First-principles data

1. In₃Ga₃Al₂Sb₈ [Cm], substitutional Pb impurity at the Ga site (site 1 of 3), substituted fraction x = 1/9: LDA (remark: doubtful: it includes the strain energy of another functional's geometry) substitution energy 0.80 eV
2. Hf2PtNiSi2 [R3m], Ag substituting for Pt, 1 in 4: r2SCAN substitution energy 3.65 eV
3. Li₂AgTlCl₆ [R3], substitutional In impurity at the Tl site, substituted fraction x = 1/4: SevenNet-0 (machine-learned potential) substitution energy -1.79 eV
4. SrSnGeO5 [C2/c], Sb substituting for Sn, 1 in 4: PBEsol substitution energy 1.77 eV
5. ScIn₂Al₂N₅ [Imm2], substitutional Cd impurity at the Al site, substituted fraction x = 1/10: r2SCAN substitution energy 5.32 eV
6. Zr5C3N2 [C2/m], Mo substituting for Zr (site 3 of 3), 1 in 15: MACE-MPA-0 (machine-learned potential) substitution energy 2.27 eV
7. Ba2PdZn4Ge3 [C222], Al substituting for Zn (site 3 of 3), 1 in 12: PBEsol (remark: doubtful) substitution energy -0.28 eV
8. Sn₄Ge₉Si₃ [P1], substitutional Ga impurity at the Ge site (site 7 of 9), substituted fraction x = 1/18: HSE06 substitution energy 0.24 eV